Simulation summary

Na3MnNp2Se6 in C2/m by r2SCAN+rVV10 -> conduction-band density-of-states effective mass 10 mₑ, effective density of states in the conduction band at 300 K 8.1e+20 cm⁻³, splitting between the lowest CB and the next like-spin CB 0.01 eV, energy separation to the opposite-spin conduction band minimum 0.81 eV, valence-band hole effective mass 2.6 mₑ, hole density-of-states effective mass 2.9 mₑ
Zr2Co2Ag in P4/mbm by DFT-r2SCAN -> principal EFG component V_zz at the Zr site 6.15 ×10²¹ V/m², Zr quadrupolar asymmetry parameter η_Q 0.47, size of the Zr NMR quadrupolar coupling C_Q 26.2 MHz, maximum zirconium nuclear quadrupole resonance (NQR) frequency 7.55 MHz, principal EFG component V_zz at the Co site -2.79 ×10²¹ V/m², Co quadrupolar asymmetry parameter η_Q 0.82
NaLiNpSe3 in P21/m by r2SCAN+rVV10 -> heat of formation -1.51 eV atom⁻¹
C13H13N3O6 in P-1 by r2SCAN+rVV10 -> E(VB) − E(VB−1) 0.02 eV
K2FeCl2F2 in C2/m by r2SCAN+U -> mean Bader atomic volume of potassium 20.1 Å³, mean Bader atomic volume of iron 11.0 Å³, mean Bader atomic volume of chlorine 32.0 Å³, mean Bader atomic volume of fluorine 15.7 Å³
C12H20N4O12P4 in P-1 by r2SCAN+rVV10 -> electron effective mass 11.00 mₑ
AlB12H12 in P-1 by r2SCAN+rVV10 -> E(VB) − E(VB−1) in the spin channel of the valence-band maximum 0.00 eV
IrPd2Bi4 in C2/m by DFT-r2SCAN -> imaginary part of the interband dielectric function at 3 eV 14, imaginary part of the interband dielectric function at 5 eV 5.9